Simulation summary

crystal  symmetry  case  method  remark  result
Ir₅Rh₄  Immm  (001) slab, 11.4 Å thick  PBEsol  -  electronic DOS in a window of about ±0.2 eV centered on the Fermi energy 1.159 states/eV per atom
ScBi₃S₆  P2₁/m  (001) slab, 11.0 Å thick  r²SCAN  -  calculated lowest direct bandgap 1.242 eV
LaYPdCu  F4̄3m  Ni_{Cu} center, substitution level 1/8  optPBE-vdW  doubtful: it includes the strain energy of another functional's geometry  substitutional energy -0.26 eV
Mg₂Al₂Se₃Te₂  P3̄m1  ultrathin sheet, N = 2 layers  GAM  -  electron affinity (EA) 3.06 eV